Calculated properties

## Si, Zr_i migration, charge state +1, unpaired electrons: 3
r2SCAN meta-GGA results
remark: If the spin changes on the way, to 1 unpaired electrons, the barrier in r2SCAN could be as low as 2.15 eV; If the spin changes on the way, to 1 unpaired electrons, the barrier in HSE06 could be as low as 2.20 eV
migration energy barrier for 3D percolation: 2.52 eV

## fluorite-type NiSi2, Vac_Ni-mediated Co_Ni diffusion
r2SCAN meta-GGA results
remark: The final single points moved r2SCAN's barrier by +0.30 eV, so it depends on the k-points, or on which electronic state a run finds; In r2SCAN the search met a form with two or more host atoms on other elements' sites, 2.0 eV under the path's top; The r2SCAN search in 96 sites also met a path whose top is at only about 3.0 eV
migration energy (E_m) for three-dimensional transport: 4.24 eV
energy of the highest-lying transition state in which the impurity atom moves: 4.01 eV

## β-Ga2O3, Vac_Ga-mediated Zn_Ga diffusion, charge state -4
RPA+ on HSE06's orbitals results
remark: The guest and the vacancy have formal charges of one sign, so they may repel, and be kept together only by the definition; this method missed its lab check
barrier height for migration in the [0 0 1] direction: 2.13 eV

## HfO2, Al migration by the vacancy mechanism, polar orthorhombic, on Hf's site, paired with a vacancy of Hf, charge -5
RPA+ on r2SCAN's orbitals results
remark: The guest and the vacancy have formal charges of one sign, so they may repel, and be kept together only by the definition; this method missed its lab check
barrier height for migration in the [0 0 1] direction: 2.46 eV

## BeO, H migration by the interstitial mechanism, wurtzite, charge -1
RPA+ on r2SCAN's orbitals results
remark: this method missed its lab check
energy barrier for diffusion within the (0 0 1) plane: 1.39 eV

## zircon-type HfO4Si, Ga_i migration, charge state +1
r2SCAN meta-GGA results
ΔE_m ([0 0 1] direction): 0.13 eV
upper bound on the 3D migration barrier: 1.87 eV

## barium calcium vanadium oxide BaCaV2O7 in Pnma, Ca diffusion via vacancies, ion charge: 2, path: the easiest
r2SCAN on a learned potential's paths results
barrier height for migration: 1.36 eV

## zinc-blende AsB, Ge_i migration, charge state 0
HSE06 hybrid DFT results
migration energy (E_m) for three-dimensional transport: 2.03 eV

## rutile O2Sn, Vac_O-mediated N_O diffusion, charge state +1
CCSD(T) embedded in RPA+ results
remark: this method missed its lab check
barrier height for migration in the [0 0 1] direction: 2.03 eV

## corundum Al2O3, Si_i migration, charge state +4
r2SCAN meta-GGA results
remark: r2SCAN's barrier changed by +0.51 eV from the smaller supercell to the larger, so it may not be converged in the cell's size
migration energy (E_m) for three-dimensional transport: 3.23 eV

## WS2, Au migration by the interstitial mechanism, bulk 2H, charge +1
RPA+ on r2SCAN's orbitals results
remark: r2SCAN's barrier changed by -0.10 eV from the smaller supercell to the larger, so it may not be converged in the cell's size; this method missed its lab check
energy barrier for diffusion within the (0 0 1) plane: 0.26 eV

## diamond-cubic C, Pt_i migration, charge state 0
RPA+ on r2SCAN's orbitals results
remark: r2SCAN's own value at that k-point differs by 0.43 eV from that with the cell's usual sampling, so the defect's levels disperse or its state differs
migration energy barrier for 3D percolation: 4.66 eV

## ZnO, N migration by the interstitial mechanism, wurtzite, charge +1, unpaired electrons: 2
RPA+ on r2SCAN's orbitals results
remark: this method missed its lab check
migration energy barrier for 3D percolation: 2.71 eV

## 4H-CSi, Vac_Si-mediated Sn_Si diffusion, charge state 0, unpaired electrons: 2
r2SCAN meta-GGA results
remark: this method missed its lab check
energy barrier for diffusion within the (0 0 1) plane: 5.75 eV

## magnesium oxide MgO, Au_i migration, charge state +1
r2SCAN meta-GGA results
remark: this method missed its lab check
migration energy barrier for 3D percolation: 0.41 eV

## Si3N4, Mn migration by the interstitial mechanism, β-phase, charge +2, unpaired electrons: 5
RPA+ on HSE06's orbitals results
remark: In this method r2SCAN's two structures are level within 0.03 eV, so they probably aren't its own minimum and saddle, and its own barrier may be higher; this method missed its lab check
barrier height for migration in the [0 0 1] direction: 0.00 eV

## zinc-blende BN, Ar_i migration, charge state 0
RPA+ on r2SCAN's orbitals results
remark: this method missed its lab check
migration energy barrier for 3D percolation: 1.23 eV

## alpha-Fe2O3 in R-3c, O_i migration, path: the easiest
r2SCAN+U on a learned potential's paths results
barrier height for migration: 1.00 eV

## bismuthinite (Bi2S3) in Pnma, Bi diffusion via vacancies, ion charge: 3, path: the easiest
HSE06 on a learned potential's paths results
barrier height for migration: 1.41 eV

## chalcopyrite CuInS2 in I-42d, Cu migration by the interstitial mechanism, charge: 1, path: the easiest
HSE06 on a learned potential's paths results
barrier height for migration: 0.11 eV

## aluminum arsenide AlAs, Ni_i migration, charge state 0
RPA+ on HSE06's orbitals results
migration energy barrier for 3D percolation: 0.56 eV

## α-quartz O2Si, Br_i migration, charge state +1
CCSD(T) embedded in RPA+ results
remark: this method missed its lab check
barrier height for migration in the [0 0 1] direction: 0.44 eV

## rutile GeO2, La_i migration, charge state +3
r2SCAN meta-GGA results
remark: r2SCAN's barrier changed by -0.31 eV from the smaller supercell to the larger, so it may not be converged in the cell's size; In r2SCAN a form with the displaced host atom further from the guest, or the host further rearranged, lies up to 0.1 eV below the lowest compact form
migration energy (E_m) for three-dimensional transport: 2.29 eV

## bulk 2H-MoS2, Cl_i migration, charge state +1
RPA+ on HSE06's orbitals results
remark: In this method r2SCAN's two structures are level within 0.03 eV, so they probably aren't its own minimum and saddle, and its own barrier may be higher; The program warned of gap_may_close; this method missed its lab check
energy barrier for diffusion within the (0 0 1) plane: 0.00 eV